Computed values

crystal	system	functional	remark	ΔE_ZPE of the product state, referenced to the separated reactants [eV]
hydrogen-terminated Si(111) surface	reaction SiHSiH3(g) + H* → SiH2(SiH3)* (insertion in a surface bond) at a surface Si atom, surface cell area 1.15 nm²	r²SCAN+rVV10	a structure isn't fully relaxed	0.12